Within r2SCAN with semicore states, an O atom (bonded to 1 Ga and 2 Zn at 1.88 to 2.01 Å) in a-InGaZnO4 (low density, 5.24 g/cc) (quenched, defect-free, sample ID 2) (remark: such values missed their lab check; a learned potential made the glass) is found to have a nuclear quadrupole coupling constant C_Q of ¹⁷O of 3.17 MHz.
An O atom (neighbours Ga at 1.85 Å (which has 4 O), Zn at 2.03 Å (4 O), In at 2.12 Å (5 O); 3.22 Å from the defect) at an O vacancy (charge 0; the missing O was bonded to 3 In; nearest metals In at 1.3 Å, In at 2.2 Å, In at 3.0 Å, Zn at 3.3 Å and In at 3.3 Å) in amorphous In-Ga-Zn oxide (In:Ga:Zn = 5:1:6) was studied in LAK on r2SCAN geometries (remark: such values missed their lab check; a learned potential made the glass; includes a lasting rearrangement of the glass), where its nuclear quadrupole coupling constant C_Q of ¹⁷O equals 5.19 MHz and its EFG asymmetry parameter η equals 0.14.